compound & symmetry & theory & plasma frequency [eV] & rms Fermi velocity [×10⁵ m/s] & resistivity times mean free path [×10⁻¹⁶ Ω m²] & lowest plasma frequency [eV] & highest plasma frequency [eV] & resistivity times mean free path along best axis [×10⁻¹⁶ Ω m²] \\
\hline
Hf$_3$Co$_2$ & Immm & r²SCAN & 3.74 & 3.05 & 11.9 & 3.36 & 3.94 & 10.9 \\
Ca$_2$PtZn$_6$ & P$\bar{3}$m1 & r²SCAN & 4.79 & 6.56 & 15.1 & 4.54 & 4.91 & 14.8 \\
Pd$_9$Ge$_2$Bi & P4/mmm & r²SCAN & 2.93 & 4.59 & 27.5 & 2.46 & 3.14 & 23.7 \\
ordered LaTe$_{0.25}$Se$_{0.25}$S$_{0.5}$ & P2/m & r²SCAN+rVV10 & 2.66 & 4.52 & 33.5 & 1.66 & 3.10 & 25.6 \\
Rb$_3$NpV$_2$Se$_6$ & C2/m & r²SCAN+rVV10 & 0.37 & 0.50 & 188 & 0.30 & 0.41 & 152 \\
La$_2$FeNiSi$_4$ & Amm2 & r²SCAN & 2.05 & 2.35 & 31.4 & 2.02 & 2.10 & 30.0 \\
Ti2Co2Ga & Immm & r²SCAN & 3.39 & 3.19 & 15.4 & 2.71 & 3.98 & 12.4 \\
Sc4SiC2Sb & P-6m2 & r²SCAN & 4.78 & 7.16 & 18.1 & 0.99 & 5.81 & 12.4 \\